First-principles data

Task: estimate the RPBE result for Sb diffusion in the Ru bulk (remark: the same calculation in r2SCAN missed its lab check).
Answer: energy of Sb in the substitutional position above its ground-state configuration there 0.00 eV and relative energy of the substitutional Sb–vacancy pair on Ru sites, referenced to the most stable Sb state there 2.03 eV